DFT results

At the LDA level, trigonal diphosphorus triselenide in P-3m1 shows a formation energy per atom of 0.00 eV/atom.
According to LDA, monoclinic Hf<sub>2</sub>ZrTi<sub>3</sub>N<sub>6</sub> in C2/m (remark: doubtful: it includes the strain energy of another functional's geometry) has a formation energy per atom of -2.15 eV/atom.
According to GGA-PBEsol, orthorhombic Al<sub>3</sub>NbO<sub>7</sub> in Cmcm has a formation energy per atom of -2.62 eV/atom.
According to r²SCAN, trigonal InAl<sub>5</sub>As<sub>6</sub> in P3m1 has a formation energy per atom of -0.57 eV/atom.